Crystal, Symmetry, Method, Remark, Enthalpy of formation [eV per atom]
RbCd2Hg2As3, "P-4m2, tetragonal", GGA-PBE, -, -0.1
ordered Si0.5Ge0.5, "P3m1, trigonal", rev-vdW-DF2, doubtful: it includes the strain energy of another functional's geometry, 0.0
Ti4S4TeSe3, "P3m1, trigonal", MACE-MPA-0 (machine-learned potential), doubtful: it includes the strain energy of another functional's geometry, -1.1
ZrSiC2, "P3m1, trigonal", GGA-PBEsol, -, 0.0
Co3NiSi4, "P21, monoclinic", MACE-MPA-0 (machine-learned potential), -, -0.6
CoNiSi4, "P4/nmm, tetragonal", GGA-PBE, doubtful: it includes the strain energy of another functional's geometry, -0.4
In2PBr, "Pmn21, orthorhombic", RPBE, doubtful: it includes the strain energy of another functional's geometry, -0.2
NbRh, "P4/mmm, tetragonal", optB88-vdW, doubtful: it includes the strain energy of another functional's geometry, -0.4
SnPbC2Si12, R3m, GGA-PBEsol, doubtful: it includes the strain energy of another functional's geometry, 0.3
Pb2Sn2SeS3, "Fmm2, orthorhombic", PET-OMAD-S (machine-learned potential), -, -0.5
LaGdO2S, "P3m1, trigonal", GGA-PBE, -, -3.2
TaMo4, "Fmmm, orthorhombic", GGA-PBE, doubtful: it includes the strain energy of another functional's geometry, 0.0
MnFeCo2, "Imm2, orthorhombic", MACE-MPA-0 (machine-learned potential), -, 0.0
Hf2Sn2SeS7, "P1, triclinic", MACE-MPA-0 (machine-learned potential), -, -0.8
CaMgH4, "P21/m, monoclinic", PBE+D4, doubtful: it includes the strain energy of another functional's geometry, -0.4
Y2ScGaAlN5, "Cm, monoclinic", PET-OMAD-S (machine-learned potential), -, -1.3